DFT results

At the rev-vdW-DF2 level, a subsurface N interstitial in RhAl(110) (Al/Rh termination) (N: 1.3 at./nm², strongest-binding site 2.15–4.3 Å deep) (remark: this method missed its lab check on pure metals) shows a ΔE$_{abs}$ for NH$_{3}$(g) → N(abs) + 3/2 H$_{2}$(g) (negative if exothermic) of 3.36 eV and an E − E(N on surface) of 2.29 eV.
According to r2SCAN+rVV10 on rescaled rev-vdW-DF2 geometries, sulfur interstitial in the subsurface region of Mo$_{3}$Si(110) (Si-terminated) (S: 1.5 at./nm², strongest-binding site 2.15–4.3 Å deep) (remark: the same calculation in rev-vdW-DF2 missed its lab check on pure metals; metastable, as a structure with a displaced host atom lies over 1 eV lower) has a S absorption energy relative to H$_{2}$S(g) − H$_{2}$(g) (negative if exothermic) of 4.67 eV and an E − E(S on surface) of 6.45 eV.